ordered inverse spinel dizinc stannate [P4122, No. 91], Si_Zn, 4c site, 4 oxygen neighbours, average distance 1.99 Å, chemical potentials fixed at the pure-element values | r2SCAN with HSE06 band edges (remark: not checked against measurements) | defect formation energy with EF halfway between the VBM and CBM -4.22 eV | stable charge state q at midgap EF 2 e
monoclinic arsenic(III) selenide, Cu_As, Wyckoff site 4e with 3 Se neighbors at an average distance of 2.43 Å, chemical potentials set to those of the pure elements | r2SCAN+rVV10 with HSE06 band edges + a polaron self-interaction correction (remark: not checked against measurements) | defect formation energy with EF halfway between the VBM and CBM 0.93 eV | stable charge state q at midgap EF -1 e
alpha-trisilicon tetranitride [P31c, No. 159], Mg_Si, 6c site, 4 nitrogen neighbours, average distance 1.73 Å, chemical potentials fixed at the pure-element values | DFT-HSE06 (remark: not checked against measurements) | defect formation energy with EF halfway between the VBM and CBM 1.82 eV | stable charge state q at midgap EF -2 e | defect formation energy of the -1 charge state for EF at the valence band edge 6.45 eV | defect formation energy of the -2 charge state for EF at the valence band edge 7.95 eV
molybdenite (molybdenum(IV) sulfide) [P63/mmc, No. 194], Gd_Mo, Δμi = 0 for all elements, relative to the elemental phases | r2SCAN+rVV10 with HSE06 band edges (remark: not converged with the cell's size; the guest's 4f shell is frozen; not checked against measurements) | defect formation energy with EF halfway between the VBM and CBM 0.54 eV | stable charge state q at midgap EF -1 e
CuAu-ordered GaAlAs2 [P-4m2, No. 115], Cu_i, ordered alloy, chemical potentials referenced to the elemental phases | r2SCAN with HSE06 band edges (remark: a lower state may be missing; not checked against measurements) | defect formation energy with EF halfway between the VBM and CBM 1.52 eV | stable charge state q at midgap EF 1 e
wurtzite cadmium(II) sulfide [P63mc, No. 186], Sb_S, Δμi = 0 for all elements, relative to the elemental phases | r2SCAN+rVV10 with HSE06 band edges + a polaron self-interaction correction (remark: not checked against measurements) | defect formation energy with EF halfway between the VBM and CBM 2.89 eV | stable charge state q at midgap EF 0.00 e
zinc-blende InAs [F-43m], Re on In's site, with the pure elements as reservoirs | rev-vdW-DF2 with HSE06 band edges (remark: not checked against measurements) | defect formation energy with EF halfway between the VBM and CBM 2.67 eV | stable charge state q at midgap EF 1 e
tetragonal perovskite barium titanium oxide, W_Ti, Δμi = 0 for all elements, relative to the elemental phases | rev-vdW-DF2 with HSE06 band edges (remark: the perfect host is probably unstable at 0 K; not checked against measurements) | defect formation energy with EF halfway between the VBM and CBM 0.97 eV | stable charge state q at midgap EF 2 e
HfZrO4 (hafnium zirconate) [P21, No. 4], La_Hf, ordered alloy, chemical potentials referenced to the elemental phases | DFT-HSE06 (remark: a hybrid suits this metal reservoir poorly; not checked against measurements) | defect formation energy with EF halfway between the VBM and CBM 1.81 eV | stable charge state q at midgap EF -1 e | defect formation energy of the +1 charge state for EF at the valence band edge 2.77 eV | defect formation energy of the -1 charge state for EF at the valence band edge 4.68 eV
cubic BAs [F-43m], interstitial P, with the pure elements as reservoirs | r2SCAN with HSE06 band edges (remark: a lower state may be missing; not converged with the cell's size; not checked against measurements) | defect formation energy with EF halfway between the VBM and CBM 6.94 eV | stable charge state q at midgap EF -1 e
alpha-quartz SiO2 [P3221], B on Si's site, with the pure elements as reservoirs | rev-vdW-DF2 with HSE06 band edges (remark: not checked against measurements) | defect formation energy with EF halfway between the VBM and CBM 2.45 eV | stable charge state q at midgap EF -1 e
4H-SiC [P63mc], Sb on C's site, on the 2b site with 4 Si neighbours at a mean 1.88 Å, with the pure elements as reservoirs | DFT-HSE06 (remark: not checked against measurements) | defect formation energy with EF halfway between the VBM and CBM 6.79 eV | stable charge state q at midgap EF 1 e | defect formation energy of the +1 charge state for EF at the valence band edge 5.22 eV | defect formation energy of the 0 charge state for EF at the valence band edge 8.17 eV
monoclinic hafnium dioxide, Ar_i, Δμi = 0 for all elements, relative to the elemental phases | rev-vdW-DF2 with HSE06 band edges (remark: a lower state may be missing; not checked against measurements) | defect formation energy with EF halfway between the VBM and CBM 6.37 eV | stable charge state q at midgap EF 0.00 e
hexagonal gallium(III) nitride, Se_N, Δμi = 0 for all elements, relative to the elemental phases | DFT-HSE06 (remark: not checked against measurements) | defect formation energy with EF halfway between the VBM and CBM 1.64 eV | stable charge state q at midgap EF 1 e | defect formation energy of the +1 charge state for EF at the valence band edge 0.04 eV
rhombohedral indium(II) selenide, B_Se, 3a site, 3-fold coordinated by In, average neighbour distance 2.65 Å, with elemental reservoirs | DFT-HSE06 (remark: not checked against measurements) | defect formation energy with EF halfway between the VBM and CBM 4.31 eV | stable charge state q at midgap EF -1 e | defect formation energy of the 0 charge state for EF at the valence band edge 4.54 eV | defect formation energy of the -1 charge state for EF at the valence band edge 4.89 eV
beta-gallia [C2/m, No. 12], Ir_Ga, 4i lattice site bonded to 6 O, mean bond length 2.00 Å, formation energies referenced to the elements in their standard phases | rev-vdW-DF2 with HSE06 band edges (remark: not checked against measurements) | defect formation energy with EF halfway between the VBM and CBM 3.46 eV | stable charge state q at midgap EF 1 e
cubic yttrium(III) oxide [Ia-3, No. 206], Ar_i, Δμi = 0 for all elements, relative to the elemental phases | r2SCAN with HSE06 band edges (remark: a lower state may be missing; not checked against measurements) | defect formation energy with EF halfway between the VBM and CBM 4.24 eV | stable charge state q at midgap EF 0.00 e
ZnTe (zinc telluride) [F-43m, No. 216], Zr_Zn, Δμi = 0 for all elements, relative to the elemental phases | DFT-HSE06 (remark: a hybrid suits this metal reservoir poorly; not checked against measurements) | defect formation energy with EF halfway between the VBM and CBM 1.15 eV | stable charge state q at midgap EF 1 e | defect formation energy of the +2 charge state for EF at the valence band edge -0.62 eV | defect formation energy of the +1 charge state for EF at the valence band edge -0.01 eV | defect formation energy of the 0 charge state for EF at the valence band edge 1.36 eV | defect formation energy of the -1 charge state for EF at the valence band edge 3.40 eV
2H-tungsten disulphide [P63/mmc, No. 194], Ge_W, Δμi = 0 for all elements, relative to the elemental phases | DFT-HSE06 (remark: a hybrid suits this metal reservoir poorly; not checked against measurements) | defect formation energy with EF halfway between the VBM and CBM 5.07 eV | stable charge state q at midgap EF -1 e | defect formation energy of the 0 charge state for EF at the valence band edge 5.60 eV | defect formation energy of the -1 charge state for EF at the valence band edge 5.87 eV | defect formation energy of the -2 charge state for EF at the valence band edge 6.78 eV
tetragonal stannous oxide, Cr_i, Δμi = 0 for all elements, relative to the elemental phases | DFT-HSE06 (remark: an unsure finite-size correction; a lower state may be missing; a hybrid suits this metal reservoir poorly; not checked against measurements) | defect formation energy with EF halfway between the VBM and CBM 1.51 eV | stable charge state q at midgap EF 1 e | defect formation energy of the +1 charge state for EF at the valence band edge 1.33 eV | defect formation energy of the 0 charge state for EF at the valence band edge 1.63 eV
Pb2ZrTiO6 (lead zirconate titanate 50/50) [R3m, No. 160], As_Pb, 3a site, 9-fold coordinated by O, average neighbour distance 2.77 Å, with elemental reservoirs | rev-vdW-DF2 with HSE06 band edges (remark: not checked against measurements) | defect formation energy with EF halfway between the VBM and CBM 0.62 eV | stable charge state q at midgap EF 1 e
rhombohedral Sb2Te3 [R-3m], interstitial Ta, with the pure elements as reservoirs | DFT-HSE06 (remark: an unsure finite-size correction; a lower state may be missing; a hybrid suits this metal reservoir poorly; not checked against measurements) | defect formation energy with EF halfway between the VBM and CBM 1.72 eV | stable charge state q at midgap EF 3 e | defect formation energy of the +3 charge state for EF at the valence band edge 1.07 eV | defect formation energy of the -1 charge state for EF at the valence band edge 2.16 eV
normal spinel magnesium aluminum oxide, C_Al, Δμi = 0 for all elements, relative to the elemental phases | DFT-HSE06 (remark: not checked against measurements) | defect formation energy with EF halfway between the VBM and CBM 9.24 eV | stable charge state q at midgap EF 1 e | defect formation energy of the +1 charge state for EF at the valence band edge 5.65 eV | defect formation energy of the 0 charge state for EF at the valence band edge 9.96 eV | defect formation energy of the -1 charge state for EF at the valence band edge 14.93 eV
cristobalite-like germanium(IV) selenide [I-42d, No. 122], Sb_Se, Δμi = 0 for all elements, relative to the elemental phases | rev-vdW-DF2 with HSE06 band edges (remark: not checked against measurements) | defect formation energy with EF halfway between the VBM and CBM 1.22 eV | stable charge state q at midgap EF 0.00 e